Calculated properties

DFT (PBEsol) predicts that a (100) film of Mo4Zr (~7 Å thick ({210} of the parent cubic lattice), outermost Mo replaced by Cr) (remark: doubtful) has a density of states within about 0.2 eV of the Fermi level of 1.115 states/eV per atom. r2SCAN+rVV10 predicts that the NiHf2C (110) surface [Cmcm, orthorhombic] (9.8 Å thick film) has a work function of 3.42 eV. r2SCAN meta-GGA gives Ra2TeF2 [I4/mmm] a formation energy of -3.26 eV per atom. MEAM (force field) predicts that the B20 AlPt (001) surface (7.3 Å thick film) has a surface energy of 1.26 J/m². r2SCAN+rVV10 predicts that K_Ba in La2BaS4 [I-42d, tetragonal] (1 in every 4 substituted) has a largest spin moment on one atom of 0.078 μB. r2SCAN meta-GGA gives the ZnPd2Ta (110) surface [P4/mmm, tetragonal] (6.0 Å thick film) a mean distance to the nearest neighbour of 2.667 Å, a distance between the film's outermost nuclei of 4.217 Å and a shortest distance between two atoms of 2.633 Å. HISS predicts that HfLiAu3Hg [Cm] has a density of states within about 0.4 eV of the Fermi level of 0.279 states/eV per atom. DFT (PBEsol) predicts that NiFe3Ta2 [R-3m, rhombohedral] has a density of states within about 0.4 eV of the Fermi level of 1.065 states/eV per atom, a spin polarisation near the Fermi level of 6.75 % and a largest spin moment on one atom of 1.210 μB.